crystal & space group & system & theory & mean radial shift ⟨Δr⟩ of the defect's first neighbours (negative if inward) [Å] & displacement d$_{max}$ of the most displaced host atom [Å] \\
\hline
MoWSe$_3$Te & P3m1 & neutral Se monovacancy (site 2 of 6), 36 atoms/cell & PBE+D3(BJ) & 0.074 & 0.159 \\